First-principles data

We ran r2SCAN meta-GGA on PdMnO$_4$ [P2/m] and found that its ΔH$_f$ is -1.2 eV atom⁻¹.
When Pb3(AsO4)2 (P21/c) is measured, the formation enthalpy is -1780.2 kJ/mol, or -1.4193 eV/atom (298 K). When lead(II) arsenate [P2$_1$/c] is calculated with HSE06 hybrid DFT, the ΔH$_f$ is -1.3 eV atom⁻¹.
When Ni$_5$MgB$_2$ [Immm] is calculated with r2SCAN meta-GGA, the ΔH$_f$ is -0.2 eV atom⁻¹.
We ran r²SCAN+rVV10 on PdTe$_5$ [P2/m] and found that its ΔH$_f$ is -0.1 eV atom⁻¹.
When Li11TiP5 [Cm] is calculated with r2SCAN meta-GGA, the ΔH$_f$ is -0.8 eV atom⁻¹.
When In$_3$AsP$_2$ [Cc] is calculated with r2SCAN meta-GGA, the ΔH$_f$ is -0.4 eV atom⁻¹.
When PtZr (Cmcm) is measured, the formation enthalpy is -190 kJ/mol, or -0.99 eV/atom. When PtZr [Cmcm] is calculated with r2SCAN meta-GGA, the ΔH$_f$ is -1.2 eV atom⁻¹.
When Sc$_2$CaTe$_4$ [P2/m] is calculated with r2SCAN meta-GGA, the ΔH$_f$ is -1.6 eV atom⁻¹.
When AlBa [R$\bar{3}$m] is calculated with optB86b-vdW, the ΔH$_f$ is -0.2 eV atom⁻¹.
We ran r2SCAN meta-GGA on Zr$_3$Er$_5$N$_8$ [R$\bar{3}$m] and found that its ΔH$_f$ is -2.1 eV atom⁻¹.
We ran r²SCAN+rVV10 on CaLa2Sb2 [I4/mmm] and found that its ΔH$_f$ is -1.2 eV atom⁻¹.
When Zn$_2$Mn [I4$_1$/amd] is calculated with r2SCAN meta-GGA, the ΔH$_f$ is -0.1 eV atom⁻¹.